First-principles data

CoNi2Pd in P4/mmm, No. 123, +2% biaxial strain in the (001) plane
functional: MACE-MPA-0 (machine-learned potential)
volume: 12.4 A^3/atom

BaAgPbGa2 in Imm2, No. 44
functional: PBEsol
remark: doubtful: it relaxed to a cell whose proportions differ from the given one's by over 8%
average DOS within approximately ±0.2 eV of the Fermi level: 0.421 states/eV per atom

Ba2CoAuN in P4/mmm, No. 123
functional: r2SCAN
cell parameter a: 5.747 angstrom
c lattice constant: 3.537 angstrom
crystal density: 7.741 g/cm³
mean nearest-neighbour distance: 2.532 angstrom
min. N–1NN distance: 1.769 angstrom
largest N–ligand distance in the first coordination shell: 1.769 angstrom

In2Ga2SSe3 in Pm, No. 6
functional: r2SCAN+D3(BJ)
direction-averaged hole mass mh (harmonic mean): 0.309 m_e